Formula  System  Theory  Remark  Force F exerted on the projectile [eV/Å]  Distance r from the incident particle to the nearest W atom [Å]  Projectile depth below the topmost host atom (negative if above) [Å]  Kinetic energy carried by the projectile [eV]
adsorbate-free W(100)  one impact of a neutral 15 eV He atom, incident along the normal, on a line that passes 1.21 Å from W at the top and 1.58 Å from W at the top, slab at 0 K, at the moment of the greatest force on the projectile  r2SCAN molecular dynamics  one trajectory, not a mean  28.5  1.24  0.85  0.96